Co3PdNi3 [I4mm]
functional: PBEsol
D(E) averaged from about 0.4 eV below to about 0.4 eV above E_F: 1.232 states/eV per atom
near-E_F spin polarization: -63.86 %
maximum atom-resolved spin moment: 1.811 μ_B

In₃Al₂Sb₅ [R3m], Ga at the Al position (GaAl) (site 2 of 2), site fraction 1/8
functional: LDA
remark: doubtful: it includes the strain energy of another functional's geometry
substitutional energy: 0.1 eV

Mo₂AsP₂ [Cm]
functional: HSE06
calculated bandgap energy: 0.0 eV

Sr₃Al₂SnGe [Imm2]
functional: SevenNet-0 (machine-learned potential)
cell volume per atom: 30 Å^3/atom

Ru3RhAl4 [I4/mmm]
functional: HISS
D(E) averaged from about 0.2 eV below to about 0.2 eV above E_F: 0.348 states/eV per atom

Ta₂NbNi₃Al₆ [Cm], neutral antisite Nb on the Al sublattice (NbAl) (site 3 of 6), 36-atom supercell, referenced to the pure elements
functional: vdW-DF2
remark: doubtful: it includes the strain energy of another functional's geometry
defect formation energy: 0.0 eV

Rb₃As₂ [C2/c]
functional: HSEsol
D(E) averaged from about 0.4 eV below to about 0.4 eV above E_F: 0.729 states/eV per atom

Sr₂Pd₃CuSb₄ [P4̄m2], Sn at the Sb position (SnSb) (site 3 of 3), site fraction 1/16
functional: HSE06
D(E) averaged from about 0.4 eV below to about 0.4 eV above E_F: 0.331 states/eV per atom

damiaoite (PtIn₂), Mo at the Pt position (MoPt), site fraction 1/8
functional: PBEsol
remark: doubtful
substitutional energy: 3.4 eV

TiMo₃ [Immm]
functional: N12
D(E) averaged from about 0.4 eV below to about 0.4 eV above E_F: 0.722 states/eV per atom

Sc₂Ag₆As₄O₁₅N [Cm]
functional: optPBE-vdW
calculated ε(lowest unoccupied) − ε(highest occupied): 0.159 eV

Mo2V2Se7Te [Cm]
functional: HSE06
maximum atom-resolved spin moment: 1.456 μ_B
D(E) averaged from about 0.4 eV below to about 0.4 eV above E_F: 0.044 states/eV per atom
near-E_F spin polarization: 47.60 %

Nb8AsP7 [Amm2], Bi substituting for P (site 3 of 5), 1 in 14
functional: r2SCAN
a-axis lattice constant: 3.374 angstrom
b-axis length: 6.789 angstrom
cell length c: 23.18 angstrom
average bond length at the dopant site (6 nearest neighbors): 2.727 angstrom
change in average atomic volume: 2.633 %

HfNiSi₃ (100) [Cmmm], 7.7 Å slab
functional: optPBE-vdW
remark: doubtful: it includes the strain energy of another functional's geometry
E_surf: 1.4 J/m2

Ru₃Co₂Ni (112̄0) [P3m1], 7.9 Å slab
functional: LDA
WF: 4.4 eV

Ag3MnP2O8 [P-1], neutral Ag vacancy (5-fold site), 42-atom cell
functional: r2SCAN+rVV10
total magnetization of the cell: 11 μ_B
maximum atom-resolved spin moment: 3.458 μ_B